B at the (202̄1)[12̄10] symmetric tilt grain boundary in hcp Ru, with 1.39 solute atoms per square nanometre | DFT (r2SCAN) (remark: this method missed its lab check) | solute segregation energy from its most stable site in bulk Ru to the most favourable segregation site (negative for exothermic segregation) -1.56 eV